First-principles data

rev-vdW-DF2 predicts that the reaction IrCl(CO)3* → Ir(CO)3* + Cl* on Si-terminated IrSi(011) (axes b < a < c) precovered with 7.6 Cl per nm² (1.57 nm² of surface per periodic cell) (remark: the barrier may be far too high, as the path may not begin at the reactant's lowest pose; the layer rearranges into a higher form than its reference, and a lower one may exist) has a breaking Ir-Cl bond distance at the TS of 3.59 Å, an absolute value of the transition-state imaginary frequency, frozen slab of 139 cm^-1, a Q_ads^TS (Bader, net) of -1.07 e and a zero-point energy correction to the forward activation energy of -0.02 eV.